Computed values

Calculations on KI (P63/mmc) with hybrid DFT (HSE06) yield a theoretical minimum direct band gap of 4.85 eV. In the lab, KI (rocksalt, Fm-3m) shows a band gap of 6.3 eV (80 K, direct, Γ15(3/2)-Γ1 interband threshold, optical absorption).